Simulation summary

Compound; System; Method; Remark; Harmonic frequency [1/cm]
(101)-oriented alpha-cristobalite SiO2 with 4.9 Q3 Si-OH surface sites per nm²; "band of the Si-O stretch of OH bonded to Si (mixed with the bend of OH bonded to Si; motion of the slab's own bonds; the lower in wavenumber of 2 such; one mode per cell) at the reacting site after the step O-SiMe3* + AlMe3 → O-AlMe2* + SiMe4 (earlier: SiMe3(NMe2) binds at O-H and loses NMe2 as HNMe2), 1.6 nm² per periodic cell"; r2SCAN+rVV10; "such values missed their lab check in r2SCAN+rVV10; the product may have lower forms"; 929